[DFT (PBEsol)] strontium cobalt arsenide (SrCo2As2) (I4/mmm): density of states within about 0.2 eV of the Fermi level = 0.701 states/eV per atom, spin polarisation near the Fermi level = 27.28 %, largest spin moment on one atom = 0.445 μB
[revPBE] (110)-oriented B2 NiAl surface (Pm-3m), 10.2 Å film: density of states within about 0.2 eV of the Fermi level = 0.503 states/eV per atom
[LDA (VWN)] Hf-Mn-Co compound Hf2MnCo (P4/mmm), (110) surface plane, 8.8 Å film (remark: doubtful): density of states within about 0.2 eV of the Fermi level = 1.230 states/eV per atom
[DFT (PBEsol)] Mg-Pb compound MgPb (C2/m): density of states within about 0.2 eV of the Fermi level = 0.429 states/eV per atom, mean Fermi velocity = 9.337 10⁵ m/s
[WC] Ni-Ru compound NiRu (R-3m), (11-20) surface plane, 3.9 Å film: density of states within about 0.2 eV of the Fermi level = 2.029 states/eV per atom
[r²SCAN+SOC] WMoGe2Si2 (Amm2), (010) surface, 4.6 Å film: density of states within about 0.2 eV of the Fermi level = 0.599 states/eV per atom
[DFT (PBEsol)] (0001)-oriented ordered Sn0.5Ge0.5 surface (R-3m), 7.2 Å film, hydrogen-capped: density of states within about 0.2 eV of the Fermi level = 0.026 states/eV per atom
[DFT (PBEsol)] BPC2, (110)-cut slab, about 11 Å thick ({112} on the underlying tetragonal axes), with Al for the outermost B: density of states within about 0.2 eV of the Fermi level = 0.131 states/eV per atom
[r2SCAN meta-GGA] HfZrN2 (Pmmn), (100) surface, 6.3 Å film: density of states within about 0.2 eV of the Fermi level = 0.548 states/eV per atom
[DFT (PBEsol)] GdZn (Pm-3m), (110) surface, 5.0 Å film (remark: doubtful): density of states within about 0.2 eV of the Fermi level = 1.435 states/eV per atom, spin polarisation near the Fermi level = -14.84 %
[DFT (PBEsol)] Li-Pt compound Li2Pt (P6/mmm), (11-20) surface plane, 6.3 Å film: density of states within about 0.2 eV of the Fermi level = 0.284 states/eV per atom
[DFT (PBEsol)] ordered Ta0.5Nb0.5Ru (P4/mmm): density of states within about 0.2 eV of the Fermi level = 0.839 states/eV per atom, mean Fermi velocity = 4.141 10⁵ m/s, shear modulus (Hill average) = 88.15 GPa, Young's modulus (Hill average) = 237.1 GPa, elastic constant C11 = 426.6 GPa, elastic constant C12 = 151.7 GPa